Within r²SCAN, an O atom (of a hydroxyl; neighbours Ga at 2.00 Å (which has 5 O), In at 2.17 Å (6 O); H at 0.987 Å; 0.99 Å from the defect) at interstitial H (charge -1; as a hydroxyl; nearest metals Ga at 2.4 Å, In at 2.5 Å, In at 2.8 Å, In at 3.2 Å and Zn at 3.3 Å) in amorphous InGaZnO4 quenched at 3 K/ps (remark: not checked against measurements; a learned potential made the glass; it may ionize in a larger cell; metals trap two of the electrons, and in HSE06 such forms are almost never as stable as charge +1; includes a lasting rearrangement of the glass; without the cell's charged background, about 0.2 eV higher per unit of positive charge; with the core hole its sign may differ) is found to have an initial-state chemical shift of the O 1s binding energy from its mean in the defect-free film of 0.23 eV and an initial-state O 1s core-level binding energy shift relative to the same atom in the defect-free structure of 0.33 eV.
Within r²SCAN, an O atom (bonded to 1 In and 2 Ga; 3.42 Å from the defect) at interstitial H (charge -1; as H on metal; nearest metals Zn at 1.6 Å, Zn at 1.7 Å, In at 2.6 Å, Ga at 2.9 Å and Zn at 3.2 Å) in amorphous mixed oxide of indium, gallium and zinc in the atomic proportions 2:1:1 (remark: not checked against measurements; a learned potential made the glass; usually not the lowest form at this charge; includes a lasting rearrangement of the glass; without the cell's charged background, about 0.2 eV higher per unit of positive charge; with the core hole its sign may differ) is found to have an initial-state chemical shift of the O 1s binding energy from its mean in the defect-free film of 0.08 eV and an initial-state O 1s core-level binding energy shift relative to the same atom in the defect-free structure of -0.17 eV.
Within r²SCAN, an O atom (bonded to 2 In and 2 Zn; 2.78 Å from the defect) at interstitial H (charge -1; as a hydroxyl; nearest metals Zn at 2.3 Å, Zn at 2.5 Å, In at 2.7 Å, In at 2.9 Å and In at 2.9 Å) in amorphous indium-zinc oxide (2:1 In:Zn) (remark: not checked against measurements; a learned potential made the glass; it may ionize in a larger cell; metals trap two of the electrons, and in HSE06 such forms are almost never as stable as charge +1; includes a lasting rearrangement of the glass; without the cell's charged background, about 0.2 eV higher per unit of positive charge; with the core hole its sign may differ) is found to have an initial-state chemical shift of the O 1s binding energy from its mean in the defect-free film of 0.21 eV and an initial-state O 1s core-level binding energy shift relative to the same atom in the defect-free structure of -0.06 eV.
Within r²SCAN, an O atom (bonded to 2 In and 2 Ga; 2.34 Å from the defect) at an O vacancy holding one H (charge +1; as H on metal; the missing O was bonded to 1 In, 1 Ga and 2 Zn; nearest metals Ga at 1.7 Å, Zn at 2.1 Å, Zn at 2.3 Å, In at 2.8 Å and Ga at 3.5 Å) in amorphous mixed oxide of indium, gallium and zinc in the atomic proportions 1:3:2 (remark: not checked against measurements; a learned potential made the glass; without the cell's charged background, about 0.2 eV higher per unit of positive charge; with the core hole its sign may differ) is found to have an initial-state chemical shift of the O 1s binding energy from its mean in the defect-free film of 0.63 eV and an initial-state O 1s core-level binding energy shift relative to the same atom in the defect-free structure of 0.23 eV.
An O atom (bonded to 2 In and 2 Zn; 3.76 Å from the defect) at an O vacancy (charge +2; the missing O was bonded to 2 In and 2 Zn; nearest metals Zn at 2.1 Å, In at 2.3 Å, In at 2.5 Å, Zn at 3.0 Å and Zn at 3.1 Å) in amorphous indium-zinc oxide (1:1 In:Zn) was studied in r²SCAN (remark: not checked against measurements; a learned potential made the glass; without the cell's charged background, about 0.2 eV higher per unit of positive charge; with the core hole its sign may differ), where its initial-state chemical shift of the O 1s binding energy from its mean in the defect-free film equals -0.58 eV and its initial-state O 1s core-level binding energy shift relative to the same atom in the defect-free structure equals -0.13 eV.
Within r²SCAN, an O atom (bonded to 2 In and 1 Zn; 2.73 Å from the defect) at an O vacancy holding two H (charge +2; as one H on metal and a hydroxyl; the missing O was bonded to 2 In and 2 Zn; nearest metals In at 2.0 Å, Zn at 2.2 Å, In at 2.4 Å, Zn at 2.7 Å and Zn at 3.1 Å) in amorphous mixed oxide of indium, gallium and zinc in the atomic proportions 3:1:1 (remark: not checked against measurements; a learned potential made the glass; without the cell's charged background, about 0.2 eV higher per unit of positive charge; with the core hole its sign may differ) is found to have an initial-state chemical shift of the O 1s binding energy from its mean in the defect-free film of -0.33 eV and an initial-state O 1s core-level binding energy shift relative to the same atom in the defect-free structure of 0.21 eV.
Within r²SCAN, an O atom (bonded to 2 Ga and 2 Zn; 3.55 Å from the defect) at an O vacancy holding one H (charge +1; as H on metal; the missing O was bonded to 1 Ga and 3 Zn; nearest metals Ga at 1.8 Å, Zn at 1.9 Å, Zn at 2.4 Å, Zn at 3.0 Å and Zn at 3.2 Å) in amorphous gallium-zinc oxide (1:2 Ga:Zn) (remark: not checked against measurements; a learned potential made the glass; without the cell's charged background, about 0.2 eV higher per unit of positive charge; with the core hole its sign may differ) is found to have an initial-state chemical shift of the O 1s binding energy from its mean in the defect-free film of -0.05 eV and an initial-state O 1s core-level binding energy shift relative to the same atom in the defect-free structure of -0.07 eV.
Within r²SCAN, an O atom (of a hydroxyl; neighbours Zn at 1.99 Å (which has 5 O), Zn at 2.00 Å (5 O), Ga at 2.21 Å (5 O); H at 0.989 Å; 0.99 Å from the defect) at interstitial H (charge -1; as a hydroxyl; nearest metals Zn at 2.4 Å, Zn at 2.4 Å, Zn at 2.6 Å, Ga at 2.7 Å and Ga at 2.8 Å) in amorphous In-Ga-Zn oxide (In:Ga:Zn = 1:3:6) (remark: not checked against measurements; a learned potential made the glass; metals trap two of the electrons, and in HSE06 such forms are almost never as stable as charge +1; includes a lasting rearrangement of the glass; without the cell's charged background, about 0.2 eV higher per unit of positive charge; with the core hole its sign may differ) is found to have an initial-state chemical shift of the O 1s binding energy from its mean in the defect-free film of 0.01 eV and an initial-state O 1s core-level binding energy shift relative to the same atom in the defect-free structure of -0.20 eV.
An O atom (neighbours In at 2.12 Å (which has 5 O), In at 2.23 Å (6 O), In at 2.40 Å (6 O), In at 2.43 Å (6 O); 1.73 Å from the defect) at an O vacancy holding one H (charge +1; as H on metal; the missing O was bonded to 4 In; nearest metals In at 2.2 Å, In at 2.3 Å, In at 2.5 Å, In at 2.7 Å and Zn at 2.9 Å) in amorphous indium-zinc oxide (5:1 In:Zn) was studied in r²SCAN (remark: not checked against measurements; a learned potential made the glass; without the cell's charged background, about 0.2 eV higher per unit of positive charge; with the core hole its sign may differ), where its initial-state chemical shift of the O 1s binding energy from its mean in the defect-free film equals 0.37 eV and its initial-state O 1s core-level binding energy shift relative to the same atom in the defect-free structure equals 0.51 eV.
An O atom (bonded to 1 In, 1 Ga and 1 Zn; 2.92 Å from the defect) at an O vacancy holding two H (charge 0; as two H on metals; the missing O was bonded to 2 In and 1 Ga; nearest metals Ga at 1.8 Å, In at 2.1 Å, Zn at 3.0 Å, In at 3.2 Å and Zn at 3.4 Å) in amorphous In-Ga-Zn oxide (In:Ga:Zn = 5:1:6) was studied in r²SCAN (remark: not checked against measurements; a learned potential made the glass; includes a lasting rearrangement of the glass; with the core hole its sign may differ), where its initial-state chemical shift of the O 1s binding energy from its mean in the defect-free film equals 0.19 eV and its initial-state O 1s core-level binding energy shift relative to the same atom in the defect-free structure equals -0.25 eV.
An O atom (neighbours Zn at 1.95 Å (which has 4 O), Zn at 2.00 Å (4 O), Zn at 2.02 Å (4 O), Zn at 2.12 Å (3 O); 3.7 Å from the defect) at an O vacancy (charge 0; the missing O was bonded to 2 In and 2 Zn; nearest metals In at 1.4 Å, Zn at 2.1 Å, In at 2.7 Å, Zn at 3.2 Å and Zn at 3.3 Å) in amorphous indium-zinc oxide (1:3 In:Zn) was studied in r²SCAN (remark: not checked against measurements; a learned potential made the glass; includes a lasting rearrangement of the glass; with the core hole its sign may differ), where its initial-state chemical shift of the O 1s binding energy from its mean in the defect-free film equals 0.23 eV and its initial-state O 1s core-level binding energy shift relative to the same atom in the defect-free structure equals 0.49 eV.
Within r²SCAN, an O atom (bonded to 1 Ga and 3 Zn; 3.18 Å from the defect) at an O vacancy (charge 0; the missing O was bonded to 4 Zn; nearest metals Zn at 1.4 Å, Zn at 1.9 Å, Zn at 1.9 Å, Ga at 3.3 Å and Zn at 3.5 Å) in amorphous Ga-Zn oxide (Ga:Zn = 1:5) (remark: not checked against measurements; a learned potential made the glass; with the core hole its sign may differ) is found to have an initial-state chemical shift of the O 1s binding energy from its mean in the defect-free film of 0.39 eV and an initial-state O 1s core-level binding energy shift relative to the same atom in the defect-free structure of -0.06 eV.